| crystal | symmetry | case | functional | remark | result |
|---|---|---|---|---|---|
| Ca₃Ag₂F₈ | P2/m | - | r²SCAN | - | computed direct gap Eg,dir 2.793 eV |
| B2 VRu | - | vanadium-site Lu (Lu_V), 6.25% Lu-doped | r²SCAN | - | average DOS within approximately ±0.4 eV of the Fermi level 1.370 states/eV per atom |
| Pb₈Se₃TeS₄ | Pm | - | LDA | doubtful: it includes the strain energy of another functional's geometry | ΔHf -0.50 eV/atom |
| SrRu₂Ge₂ | I4/mmm | (101) face, 7.9 Å thick layer | OFR2 | - | work function 4.41 eV |